Simulation summary

[r²SCAN] ordered Cr3Ga0.5Al0.5 (Pm-3): avg. Bader charge (Cr) = 0.10 e, avg. Bader charge (Ga) = -0.79 e, avg. Bader charge (Al) = 0.16 e
[r²SCAN+rVV10] Rb3MnSc3Te8 (R-3m): mean atomic volume = 34.5 Å^3/atom
[r²SCAN+rVV10] C17H14ClIO2S (P-1): mean atoms-in-molecules (AIM) basin volume for C = 10.1 Å³, mean atoms-in-molecules (AIM) basin volume for H = 6.4 Å³, mean atoms-in-molecules (AIM) basin volume for O = 16.6 Å³, mean atoms-in-molecules (AIM) basin volume for S = 14.8 Å³, mean atoms-in-molecules (AIM) basin volume for I = 44.0 Å³, mean atoms-in-molecules (AIM) basin volume for Cl = 30.2 Å³
[r²SCAN+rVV10] Tl4CeY3S8 (R-3m): calculated E_g = 0.76 eV
[r²SCAN] Cr2FeIr (Immm): occupation n_3d per Cr atom = 5.0, centroid of the occupied Cr 3d PDOS (E_F = 0) = -2.17 eV, occupation n_3d per Fe atom = 6.5, centroid of the occupied Fe 3d PDOS (E_F = 0) = -3.38 eV, occupation n_5d per Ir atom = 8.1, centroid of the occupied Ir 5d PDOS (E_F = 0) = -3.27 eV
[r²SCAN+rVV10] C16H22CdN4O8 (P-1): minimum hydrogen–oxygen bond distance d_min = 0.97 Å, minimum hydrogen–carbon bond distance d_min = 1.08 Å, minimum carbon–oxygen bond distance d_min = 1.25 Å, minimum nitrogen–carbon bond distance d_min = 1.29 Å, shortest C–C distance = 1.39 Å, minimum nitrogen–cadmium bond distance d_min = 2.32 Å
[r²SCAN] Na3Pd3IrO8 (C2/m): net spin moment = 0.00 Bohr magnetons per atom
[HSE] KNaMnS3 (Cmcm): calculated E_g = 0.00 eV